r²SCAN+rVV10 run on free-standing (110) slab of monoclinic (P21/c) HfO2 with 8 cation layers, with 1 × (O replaced by 2 Cl) on each face per 38 Å² cell (remark: not checked against measurements; the k-mesh can miss a band edge) finished: electron affinity (from the bulk band edge, mean of both faces) = 4.30 eV
HSE06 on r²SCAN+rVV10 geometries run on a free-standing (100) film of 8 cation layers cut from tetragonal (P42/nmc) Hf0.5Zr0.5O2, indexed on a 3.6 × 3.6 × 5.2 Å cell, Hf and Zr in alternate planes, at +3% biaxial strain, bare (remark: not checked against measurements; it may have no barrier to the lower form; only metastable; the k-mesh can miss a band edge) finished: electron affinity (from the bulk band edge, mean of both faces) = 1.82 eV
r²SCAN+rVV10 run on isolated slab with 4 metal-atom layers built from bulk ferroelectric Pca21 ZrO2 in the (010) orientation, polar axis c, in-plane lattice relaxed, with areas as cut, bare (remark: not checked against measurements; the k-mesh can miss a band edge) finished: electron affinity (from the bulk band edge, mean of both faces) = 3.42 eV